Calculations on the reaction HfCp(OMe)3 → C8H13HfO3* + H* (by C-H scission; HfCp(OMe)3 = (cyclopentadienyl)trimethoxohafnium) at a full inhibitor layer of bis(dimethylamino)dimethylsilane (bound by SiMe2(NMe2)2 → SiC4H12N* + C2H6N*; 1.3 per nm²) on clean W(110) surface (1.48 nm² cell) with r2SCAN+rVV10 yield a reacting C–H bond distance at the saddle point of 1.57 Å, a reacting H–W bond distance at the saddle point of 1.81 Å and a reacting C–W bond distance at the saddle point of 2.42 Å.

With r2SCAN+rVV10, we obtain for the reaction Hf(NMe2)4 → C8H23HfN4* + H* (by C-H scission; Hf(NMe2)4 = tetrakis(dimethylamido)hafnium) at a full inhibitor layer of butanethiol (bound by BuSH → C4H9S* + ½ H2; 6.1 per nm²), less one molecule per cell, on bare Cu(111) (1.48 nm² cell) a reacting C–H bond distance at the saddle point of 2.22 Å, a reacting H–Cu bond distance at the saddle point of 1.61 Å and a reacting C–Cu bond distance at the saddle point of 3.61 Å.

With r2SCAN+rVV10, we obtain for the reaction Ru(tmm)(CO)3 → C7H5O3Ru* + H* (by C-H scission; Ru(tmm)(CO)3 = tricarbonyl(trimethylenemethane)ruthenium) at a full inhibitor layer of isopropanol (bound by iPrOH → C3H7O* + ½ H2; 3.8 per nm²) on clean Ru(0001) surface (1.57 nm² cell) a reacting C–H bond distance at the saddle point of 1.51 Å, a reacting H–Ru bond distance at the saddle point of 1.66 Å and a reacting C–Ru bond distance at the saddle point of 2.19 Å.

Calculations on the reaction Mo(PhEt)2 → C16H19Mo* + H* (by C-H scission; Mo(PhEt)2 = bis(ethylbenzene)molybdenum) at a full inhibitor layer of (dimethylamino)trimethylsilane (bound by SiMe3(NMe2) → SiC5H14N* + ½ H2; 2.0 per nm²), less one molecule per cell, on bare Mo(110) (1.54 nm² cell) with r2SCAN+rVV10 yield a reacting C–H bond distance at the saddle point of 1.49 Å, a reacting H–Mo bond distance at the saddle point of 1.83 Å and a reacting C–Mo bond distance at the saddle point of 2.29 Å.

Calculations on the reaction Hf(NMe2)4 → C8H23HfN4* + H* (by C-H scission; Hf(NMe2)4 = tetrakis(dimethylamido)hafnium) at a full inhibitor layer of butylphosphonic acid (bound by BuPO3H2 → PC4H10O3* + H*; 3.8 per nm²), less one molecule per cell, on bare C54-TiSi2(001) (1.57 nm² cell) with r2SCAN+rVV10 (remark: the slab has a lower form) yield a reacting C–H bond distance at the saddle point of 1.65 Å, a reacting H–Ti bond distance at the saddle point of 2.01 Å and a reacting C–Si bond distance at the saddle point of 4.07 Å.

With r2SCAN+rVV10, we obtain for the reaction Hf(NMe2)4 → C8H23HfN4* + H* (by C-H scission, on the surface's metal atoms; Hf(NMe2)4 = tetrakis(dimethylamido)hafnium) at a full inhibitor layer of butanal (bound by butanal → C4H7O* + ½ H2; 5.6 per nm²), less one molecule per cell, on bare TiN(100) (1.78 nm² cell) (remark: an unconfirmed saddle) a reacting C–H bond distance at the saddle point of 1.96 Å, a reacting H–Ti bond distance at the saddle point of 2.17 Å and a reacting C–Ti bond distance at the saddle point of 2.40 Å.

With r2SCAN+rVV10, we obtain for the reaction Ru(tmm)(CO)3 → C7H5O3Ru* + H* (by C-H scission; Ru(tmm)(CO)3 = tricarbonyl(trimethylenemethane)ruthenium) at a full inhibitor layer of acetic acid (bound by AcOH → C2H3O2* + ½ H2; 6.8 per nm²) on bare Co(0001) (1.47 nm² cell) (remark: an unconfirmed saddle; the inhibitors move aside, over an unknown barrier) a reacting C–H bond distance at the saddle point of 1.78 Å, a reacting H–Co bond distance at the saddle point of 1.57 Å and a reacting C–Co bond distance at the saddle point of 1.97 Å.

With r2SCAN+rVV10, we obtain for the reaction Hf(NMe2)4 → C8H23HfN4* + H* (by C-H scission; Hf(NMe2)4 = tetrakis(dimethylamido)hafnium) at a full inhibitor layer of aniline (bound by aniline → C6H6N* + ½ H2; 4.3 per nm²) on bare NiAl(110) surface (0.92 nm² cell) (remark: an unconfirmed saddle; the inhibitors move aside, over an unknown barrier) a reacting C–H bond distance at the saddle point of 1.56 Å, a reacting H–Al bond distance at the saddle point of 2.53 Å and a reacting C–Al bond distance at the saddle point of 3.94 Å.